Compound; Symmetry; Case; Theory; Result
Ti; P6/mmm; Si substituting for Ti (11-fold site), 1 in 36; DFT-r2SCAN; density of states N(E) averaged over approximately EF ± 0.4 eV 1.027 states/eV per atom
La6P5S; C2/m, monoclinic; -; r²SCAN+D4; average volume per atom 27 Å³/atom
Y2Si2O7; P21/m, monoclinic; Cd at the Y position, on 1 of 8 sublattice sites; vdW-DF2; "net spin magnetisation per cell 1 Bohr magnetons; largest single-site spin moment (m_max) 0.227 Bohr magnetons"
(11-20)-oriented BiHgRbBr6 surface; P312, trigonal; thickness t = 14.6 Å; HSEsol; calculated Eg^dir 3.613 eV
K2UF6; P-62m; (10-10) surface, 22.7 Å film; DFT-PBEsol; E_vac − E_CBM 2.7 eV
(001)-oriented Ti3CN2 surface; Cmcm, orthorhombic; thickness t = 8.5 Å; DFT-HSE06; calculated electronic band gap 0.0 eV
Sb2SeTe2; Pnma; neutral Sb vacancy (2-fold site), 40-atom cell, from the pure elements; PET-OMat-S (machine-learned potential); formation enthalpy 1.7 eV
(11-20)-oriented PdPt2Ge4 surface; R-3m, rhombohedral; thickness t = 6.0 Å; DFT-r2SCAN; density of states N(E) averaged over approximately EF ± 0.2 eV 0.450 states/eV per atom